According to rev-vdW-DF2, the transfer of one fluorine atom from adsorbed Mo(NH)F₃ to the Mo/N-terminated β-Mo₂N(001) surface to leave adsorbed Mo(NH)F₂ (remark: this method puts whole depositions too far uphill) has a reaction energy relative to isolated adsorbed species, without coadsorbate interactions of 0.45 eV.
At the LAK on r2SCAN geometries level, a Zn atom (neighbours O at 1.89, 1.98, 1.99 and 2.04 Å; nearest metal Zn at 2.90 Å; 3.47 Å from the defect) at interstitial H (charge 0; as H on metal; nearest metals Zn at 1.7 Å, Zn at 1.8 Å, Zn at 3.1 Å, Zn at 3.3 Å and Ga at 3.3 Å) in amorphous Ga-Zn oxide (Ga:Zn = 1:5) (remark: a learned potential made the glass; the structure isn't a minimum in HSE06; this form is never the stable one in HSE06) shows an atomic s spin population ρs in the PAW sphere of -0.002 electrons, a p spin population ρp inside the atom's PAW sphere of -0.002 electrons and a local d spin magnetization in the PAW sphere of 0.011 electrons.
At the PBEsol ΔSCF on HSE06 geometries level, an O atom (bonded to 2 Si at 1.63 to 1.64 Å with an angle of 138°; 3.2 Å from the defect's centre; 0.1 Å into the Si from the interface) at a Si dangling bond (backed by three Si, a centre of the Pb family) (charge 0; spin moment 1 μB; 1.3 Å into the Si from the interface) in a stack of atomistic model 4 of SiO₂ on the (001) surface of silicon (remark: atoms' shifts narrowly missed their lab check; one small model of the interface) shows an O 1s ΔBE, initial-state part (with defect minus without, same atom) of 0.01 eV and a final-state (screening) contribution to the O 1s binding energy shift relative to the same atom in the defect-free structure of -0.15 eV.
At the r²SCAN level, the Σ37 (610)[001] symmetric tilt grain boundary in fcc Rh (remark: not checked against measurements) shows a W_sep of 3.96 J/m2.